Computed values

When asymmetric coincidence-site-lattice boundary Σ23 (5 -14 3)/(-5 -13 6) in bcc Mo, misoriented by 40.5°, with interstitial O (number 73 of 86 candidate sites, most stable first, ranked by a machine-learned force field, solute areal density 0.66 nm⁻²) is calculated with r2SCAN (remark: it moved off that site as it relaxed), the minimum O-Mo distance is 1.97 Å, the Bader charge q_B of the O impurity is -1.23 e and the Voronoi cell volume of the O solute is 12.3 Å3.